Calculated properties

r2SCAN+rVV10 gives Zn2HgCdS3Se in Cm a cell volume per atom of 23.0 Å^3/atom.